DFT (r2SCAN) run on Ta3VC2As2 (space group No. 156) finished: volume = 14 Å³ per atom
r2SCAN+rVV10 run on BiHgBr5 (space group C2/c) finished: band centre from the valence band top (filled shells, Br 4p) = -1.66 eV
r2SCAN+rVV10 run on vanadium diselenide (VSe2) (space group No. 194) finished: nearest neighbours (V–Se) = 2.49 Å
DFT (r2SCAN) run on MgZr4C3 (space group R-3m) finished: formation energy = -0.8 eV per atom